| formula | symmetry | case | functional | remark | result |
|---|---|---|---|---|---|
| Ta2VN3 | P-6 | -1.5% biaxial strain in the (0001) plane | PET-OMat-S (machine-learned potential) | - | energy relative to the unstrained structure 9.058 meV/atom; average of the two in-plane principal stresses (tension taken as positive) -9.273 GPa |
| BaO6SrZr2 | Pmm2 | ε_[001] = -1.5%, uniaxial | PBEsol | - | volume per atom 14.3 Å^3/atom |
| CrMoN2 | P-6m2 | - | PBEsol | not the ground state | density of states within about 0.2 eV of the Fermi energy 0.630 states/eV per atom; ⟨v_F⟩ 2.746 10⁵ m/s; spin polarization near E_F 39.23 %; maximum local spin moment 0.873 Bohr magnetons |
| C4Cr3V | Pmmm | - | HSE06 | - | maximum local spin moment 2.155 Bohr magnetons |
| alpha2-AlTi3 | - | [0001], [1-100] shear strain component = +3.6% | PET-MAD-S 1.6 (machine-learned potential) | without LO-TO splitting | highest-frequency Γ mode without LO–TO splitting 312 1/cm |
| CdLi2Sn | Fm-3m | - | r²SCAN | - | density of states within about 0.2 eV of the Fermi energy 0.326 states/eV per atom; ⟨v_F⟩ 9.396 10⁵ m/s |
| Al12As8PSb3 | Cm | +1.5% biaxial (001) strain at constant perpendicular cell length | PBE | - | calculated VBM–CBM gap 1.18 eV |
| γ-CMo | - | - | PBEsol | - | density of states within about 0.2 eV of the Fermi energy 0.208 states/eV per atom; ⟨v_F⟩ 5.731 10⁵ m/s |
| BiRuO3 | R3m | - | r²SCAN | - | density of states within about 0.2 eV of the Fermi energy 0.647 states/eV per atom |
| O4TiZr | P-4m2 | under 12 GPa | PBEsol | - | softest optical mode frequency at q = 0 (negative if unstable) -125.3 1/cm |
| Be | Im-3m | - | rVV10 | doubtful | density of states within about 0.2 eV of the Fermi energy 0.118 states/eV per atom |
| MoS2 | - | sheet | HSEsol | - | calculated E_g^dir 2.243 eV |
| NbSSe | - | 2D sheet, in-plane ε_xx = ε_yy = +1.5% | PBEsol | - | calculated VBM–CBM gap 0.00 eV |
| LaIr3Ge2 | P6/mmm | +1.5% uniaxial strain along [1-100] | MACE-MPA-0 (machine-learned potential) | without LO-TO splitting | highest-frequency Γ mode without LO–TO splitting 228 1/cm |
| CaO4Zn3 | R3m | ε_[11-20] = -1.2%, uniaxial | rigid-ion Morse (force field) | - | energy relative to the unstrained structure -7.660 meV/atom; uniaxial stress (tension positive) 0.775 GPa |
| HfZrSnGeO8 | Pm | - | PBE | - | calculated E_g^dir 2.145 eV |